Simulation summary

Si vacancy near the interface of a SiO2 layer on 4H-SiC(11-20), 4H-SiC, 0.7 Å in from interface 1, bonding 3 C + 1 O by HSE06 (remark: one site in one model; the defect moves or rebonds away from this site; includes a wider rearrangement of the stack; this method missed its lab check) → effective correlation energy U_eff at charge state +1 1.65 eV
clean Si(100)-p(2×2) (buckled dimers) + 13.5 F/nm², one impact of a neutral 35 eV Ar atom, along the normal, straight-in line passing 0.72 Å from F (z = +1.0 Å) and 1.81 Å from Si (z = −0.2 Å), z from the top, slab at 0 K, when the projectile feels its largest force by RPBE on r2SCAN geometries (remark: not checked against measurements; one trajectory, not a mean) → potential energy relative to the slab at rest and the projectile at infinity 11.99 eV
anatase TiO2 (I41/amd), vanadium (V, which isn't a vacancy) on Ti's site, charge -1, spin 1, about C2v symmetry, nucleus: Ti with 6 O at 1.93 to 2.01 Å, 3.0 Å from the atom with the most spin, mean of 2 alike by HSE06 (remark: not checked against measurements) → nuclear quadrupole coupling constant CQ of ⁴⁷Ti 1.36 MHz
hexagonal gallium(III) nitride, nearest-neighbor Mn_Ga–Sc_Ga pair, charge +2, spin 1, about Cs symmetry, nucleus: Ga with 4 N at 1.92 to 2.08 Å, 3.19 Å from the atom with the most spin by PBEsol on HSE06 geometries (remark: the isotropic part lacks core polarization) → ⁶⁹Ga isotropic hyperfine coupling 25.1 MHz, Ga-69 dipolar hyperfine constant A_dip (A∥ = A_iso + 2A_dip) 2.32 MHz
one Sb adatom at the A step of Ir(111), the step with a square microfacet by transition-state theory on PBEsol with r2SCAN+rVV10's prefactor (remark: the same calculation in r2SCAN+rVV10 missed its lab check on barriers) → Γ_hop per path on the terrace at 25 °C 8.6e+06 s⁻¹, Γ_hop per path on the terrace at 100 °C 1.1e+08 s⁻¹, Γ_hop per path on the terrace at 250 °C 1.8e+09 s⁻¹, Γ_hop per path on the terrace at 400 °C 9e+09 s⁻¹
one Nb atom on a free-standing trigonal-prismatic (1H) MoTe2 monolayer lacking one Te atom in the upper face and the Te atom directly beneath it by RPBE on r2SCAN+rVV10 geometries (remark: not checked against measurements; leaving the opening costs more) → Eb for penetration through the sheet, from the landing site 0.90 eV
NbC (niobium(IV) carbide) (Fm-3m, no. 225), Zr_Nb defect by optB86b-vdW on r2SCAN geometries (remark: not checked against measurements) → Zr impurity formation energy, referenced to bulk Zr and bulk Nb -0.73 eV
monoclinic HfO2 (P21/c), Mg on Hf's site next to interstitial Li, charge 0, spin 1/2, about C1 symmetry, nucleus: Li with 5 O at 1.85 to 2.18 Å, 1 Mg at 2.35 Å and 2 Hf at 2.74 to 2.78 Å, part of the defect, 2.18 Å from the atom with the most spin by r2SCAN on HSE06 geometries (remark: this charge is never the stable one) → isotropic hyperfine constant a(⁷Li) -3.73 MHz, dipolar HFCC A_dip of ⁷Li (A∥ = A_iso + 2A_dip) 2.12 MHz, ⁷Li quadrupolar coupling constant CQ 0.12 MHz, N↑ − N↓ in the atom's Voronoi cell 0.000 electrons